First-principles data

(001) SrTiO3/SrHfO3 perovskite SL, 3 and 1 cation planes in turn, stress-free by r2SCAN+rVV10 (remark: not checked against measurements) -> relative energy ΔE referenced to 0.75 perovskite SrTiO3 and 0.25 perovskite SrHfO3 40.7 meV per formula unit